Calculations on the band of the bend of OH bonded to Si (mixed with the antisymmetric Si-O stretch of OH bonded to Si; the 3rd highest in wavenumber of 3 such; one mode per cell) at the reacting site before the step O-H* + (O)2Hf(NEtMe)2* → (O)3Hf(NEtMe)* + HNEtMe (earlier: Hf(NEtMe)4 binds at O-H and loses NEtMe as HNEtMe, then the grafted group loses NEtMe as HNEtMe to another O-H) on amorphous SiO2 with 4.1 OH/nm² (1.5 nm² per periodic cell) with GGA-PBEsol (remark: such values missed their lab check in r2SCAN+rVV10; one small patch, and a learned potential made the glass) yield an ω_harm of 896 cm^-1.